| formula | space group | case | method | remark | result |
|---|---|---|---|---|---|
| InGaZnO4 (IGZO) | P2/m | antimony incorporated on the gallium sublattice (Sb_Ga), ordered-cation model, N↑ − N↓ equivalent to 1 μB at q = +1 and 0 μB at q = 0 | r2SCAN + one-dimensional multiphonon theory with HSE06 coupling | one charge is never the lowest (negative U); other routes probably dominate; such values missed their lab check badly, and real capture can be far faster | direct multiphonon capture cross-section at 300 K (hole capture at charge 0) 7e-19 cm² |
| m-hafnium oxide | - | fluorine–vacancy complex (F_O–V_O), first O site 4-coordinate by Hf, mean 2.20 Å, second O site 3-coordinate by Hf, mean 2.08 Å, spin-only moments 0 μB (charge -1) and 1 μB (charge -2) | HSE06 + one-dimensional multiphonon theory | a lower electronic state was found; such values missed their lab check badly, and real capture can be far faster | direct multiphonon capture cross-section at 300 K (electron capture at charge -1) 7.4e-18 cm²; direct multiphonon capture cross-section at 150 K (electron capture at charge -1) 2e-19 cm²; direct multiphonon capture cross-section at 450 K (electron capture at charge -1) 4e-17 cm²; direct multiphonon capture coefficient at 300 K (electron capture at charge -1) 7e-11 cm³/s; activation energy of the capture cross-section near 300 K (electron capture at charge -1) 0.12 eV |
| β-gallium oxide | - | manganese incorporated on the gallium sublattice (Mn_Ga), gallium site having 6 oxygen neighbours, mean distance 2.00 Å, excess of spin-up over spin-down worth 4 μB at charge 0 and 5 μB at charge -1 | HISS + one-dimensional multiphonon theory with HSE06 coupling | depends on where the coupling is taken; such values missed their lab check badly, and real capture can be far faster | direct multiphonon capture cross-section at 300 K (electron capture at charge 0) 9e-16 cm² |
| 4H-silicon carbide | - | interstitial platinum (Pt_i), overall spin moment 0 μB when the defect charge is 0, 1 μB when it is -1 | DD-r2SCAN + one-dimensional multiphonon theory with HSE06 coupling | from an extrapolated curve; such values missed their lab check badly, and real capture can be far faster | direct multiphonon capture cross-section at 300 K (electron capture at charge 0) 3.5e-14 cm² |
| GaN (gallium nitride) | - | germanium–hydrogen complex (Ge_Ga–H_i), overall spin moment 1 μB when the defect charge is +1, 0 μB when it is 0, metastable arrangement when it is 0 | DD-r2SCAN + one-dimensional multiphonon theory with HSE06 coupling | one charge is never the lowest (negative U); the pair isn't bound at some charges; from an extrapolated curve; near or past the s-wave limit, so it only shows fast capture; such values missed their lab check badly, and real capture can be far faster | direct multiphonon capture cross-section at 300 K (electron capture at charge +1) 9.7e-13 cm² |
| Si (silicon) | - | vacancy–lithium complex (V_Si–Li_i), overall spin moment 3 μB when the defect charge is 0, 2 μB when it is -1 | DD-r2SCAN + one-dimensional multiphonon theory with HSE06 coupling | the spin is unsure; the carrier changes its orbital on the way; from an extrapolated curve; other routes probably dominate; such values missed their lab check badly, and real capture can be far faster | direct multiphonon capture cross-section at 300 K (hole capture at charge -1) 5.8e-23 cm² |
| β-silicon nitride | - | carbon–hydrogen complex (C_Si–H_i), overall spin moment 0 μB when the defect charge is -1, 1 μB when it is -2 | DD-r2SCAN + one-dimensional multiphonon theory with HSE06 coupling | it has rearranged away from the named sites; one charge is never the lowest (negative U); one vibration describes it poorly; the carrier changes its orbital on the way; from an extrapolated curve; such values missed their lab check badly, and real capture can be far faster | direct multiphonon capture cross-section at 300 K (electron capture at charge -1) 1.8e-19 cm² |
| diamond-cubic Ge | Fd-3m | Bi on Ge's site next to a vacancy of Ge, net spin 2 μB at charge -1 and 1 μB at charge -2 | r2SCAN + one-dimensional multiphonon theory with HSE06 coupling | the spin is unsure; depends on the cell's size; from an extrapolated curve; such values missed their lab check badly, and real capture can be far faster | direct multiphonon capture cross-section at 300 K (electron capture at charge -1) 6.5e-19 cm² |
| HfZrO4 (HZO) | Pc | cobalt incorporated on the hafnium sublattice (Co_Hf), overall spin moment 4 μB when the defect charge is -1, 3 μB when it is -2 | HISS + one-dimensional multiphonon theory with HSE06 coupling | the host also self-traps holes; from an extrapolated curve; other routes probably dominate; depends on where the coupling is taken; such values missed their lab check badly, and real capture can be far faster | direct multiphonon capture cross-section at 300 K (hole capture at charge -2) 5.3e-16 cm² |
| CuAu-I ordered InGaAs2 | P-4m2 | In on As's site, net spin 1 μB at charge +1 and 0 μB at charge 0 | DD-r2SCAN + one-dimensional multiphonon theory with HSE06 coupling | from an extrapolated curve; such values missed their lab check badly, and real capture can be far faster | direct multiphonon capture cross-section at 300 K (hole capture at charge 0) 2.4e-14 cm² |
| low quartz (silica) | - | oxygen vacancy (V_O), overall spin moment 0 μB when the defect charge is 0, 1 μB when it is -1 | r2SCAN + one-dimensional multiphonon theory with HSE06 coupling | the same atoms are lower as another defect; one charge would lose its carrier to a band; from an extrapolated curve; such values missed their lab check badly, and real capture can be far faster | direct multiphonon capture cross-section at 300 K (electron capture at charge 0) 1.2e-24 cm² |
| monoclinic ZrO2 | P21/c | Mo on Zr's site, net spin 1 μB at charge +1 and 2 μB at charge 0 | r2SCAN + one-dimensional multiphonon theory with HSE06 coupling | the host also self-traps holes; from an extrapolated curve; such values missed their lab check badly, and real capture can be far faster | direct multiphonon capture cross-section at 300 K (hole capture at charge 0) 4.5e-19 cm² |
| zinc-blende GaP | F-43m | Au on Ga's site, net spin 3 μB at charge +1 and 2 μB at charge 0 | HSE06 + one-dimensional multiphonon theory | the spin is unsure; such values missed their lab check badly, and real capture can be far faster | direct multiphonon capture cross-section at 300 K (hole capture at charge 0) 1.3e-14 cm²; direct multiphonon capture cross-section at 150 K (hole capture at charge 0) 1.9e-14 cm²; direct multiphonon capture cross-section at 450 K (hole capture at charge 0) 1e-14 cm²; direct multiphonon capture coefficient at 300 K (hole capture at charge 0) 1.9e-07 cm³/s; activation energy of the capture cross-section near 300 K (hole capture at charge 0) -0.02 eV |
| bixbyite indium oxide | Ia-3 | vanadium incorporated on the indium sublattice, indium site having 6 oxygen neighbours, mean distance 2.19 Å, excess of spin-up over spin-down worth 1 μB at charge +1 and 2 μB at charge 0 | HSE06 + one-dimensional multiphonon theory | the carrier changes its orbital on the way; other routes probably dominate; such values missed their lab check badly, and real capture can be far faster | direct multiphonon capture cross-section at 300 K (electron capture at charge +1) 5.4e-18 cm²; direct multiphonon capture cross-section at 150 K (electron capture at charge +1) 1.3e-18 cm²; direct multiphonon capture cross-section at 450 K (electron capture at charge +1) 1.3e-17 cm²; direct multiphonon capture coefficient at 300 K (electron capture at charge +1) 1.3e-10 cm³/s; activation energy of the capture cross-section near 300 K (electron capture at charge +1) 0.07 eV |